Simulation summary

According to r2SCAN+rVV10 shifted to the HSE06 gap, As2Te3O11 (P-1) has an absorption threshold for vertical transitions at α = 1 μm⁻¹ of 4.67 eV, a theoretical absorption onset energy minus bandgap of 0.03 eV, an absorption threshold for vertical transitions at α = 10 μm⁻¹ of 4.99 eV, a direct-transition absorption coefficient α(589 nm) of 0.00 per μm and a limiting efficiency of a 0.5-micrometre-thick solar cell based on the direct absorption spectrum of 0.0 %.
According to r2SCAN shifted to the HSE06 gap, RbNaSO4 (P21/m) has an absorption threshold for vertical transitions at α = 1 μm⁻¹ of 8.77 eV, a theoretical absorption onset energy minus bandgap of 1.74 eV, an absorption threshold for vertical transitions at α = 10 μm⁻¹ of 9.27 eV, a direct-transition absorption coefficient α(589 nm) of 0.00 per μm and a limiting efficiency of a 0.5-micrometre-thick solar cell based on the direct absorption spectrum of 0.0 %.